Crystal; System; Theory; Remark; Distance from the attacked In to the leaving O [Å]; Distance from the attacked In to the molecule's F [Å]; Distance from the molecule's F to the transferred H [Å]; Distance from the leaving O to the transferred H [Å]
InGaZnO4 in non-crystalline form; reaction In-O + HF → In-F + H-O of one molecule with one In-O bond, at one 2.2 Å bond picked for a low transition state, with the attacked In bonded to 5 O, and the leaving O to 2 Zn and 2 In at angles of 103°, 104° and 105° to the bond, in the product; r2SCAN+rVV10; "a learned potential made the glass; other bonds change too; the molecule falls apart with no barrier"; 4.20; 2.14; 3.50; 0.98